Calculated properties

compound  space group  system  functional  result
Ga2Al2N3As  P1, #1  neutral Al vacancy (site 2 of 4), calculated in a cell of 32 atoms  r²SCAN  DOS near EF (about ±0.4 eV) 0.049 states/eV per atom
W2Mo2Ir3Pt  Pmm2, #25  neutral Ir vacancy (site 3 of 3), calculated in a cell of 32 atoms  HSE03  DOS near EF (about ±0.4 eV) 0.503 states/eV per atom
Ta5Mo2  R-3m, #166  Zr on the Ta site (next to 4 Mo and 10 Ta), Zr doping level: 2.5%  GGA-PBEsol  DOS near EF (about ±0.4 eV) 0.951 states/eV per atom
Ca2ScAg3  P4/mmm  Cd substituting for Ag (14-fold site), 1 in 12  GGA-PBEsol  DOS near EF (about ±0.4 eV) 0.737 states/eV per atom
Mg2La3Au3Sn  Amm2  -  GGA-PBEsol  DOS near EF (about ±0.4 eV) 0.650 states/eV per atom
Cu3P  P63cm  Sb substituting for P, 1 in 6  HSE  DOS near EF (about ±0.4 eV) 0.093 states/eV per atom
Cr2HfZrN4  R3m, #160  C on the N site (site 4 of 8), C doping level: 12.5%  GGA-PBEsol  DOS near EF (about ±0.4 eV) 0.403 states/eV per atom; spin polarization ratio near the Fermi energy 10.23 %; total magnetic moment per cell 7.828 μB; largest atomic spin magnetic moment 1.973 μB
Y2Sc3  I4/mmm, #139  W on the Sc site (next to 8 Sc and 4 Y), sublattice concentration 1/15  DFT-LDA  DOS near EF (about ±0.4 eV) 1.644 states/eV per atom
PtAu3  Pmmm, #47  -  AM05  DOS near EF (about ±0.4 eV) 0.428 states/eV per atom
Ni3In  P6_3/mmc, #194  Pb on the In site, sublattice concentration 1/6  r2SCAN+rVV10  DOS near EF (about ±0.4 eV) 0.854 states/eV per atom; spin polarization ratio near the Fermi energy -35.80 %; largest atomic spin magnetic moment 0.269 μB
Zr3TiN  R-3m, #166  O on the N site, sublattice concentration 1/7  GGA-PBEsol  DOS near EF (about ±0.4 eV) 0.907 states/eV per atom
C15 TaV2  Fd-3m  Zr substituting for V, 1 in 16  r²SCAN  DOS near EF (about ±0.4 eV) 1.148 states/eV per atom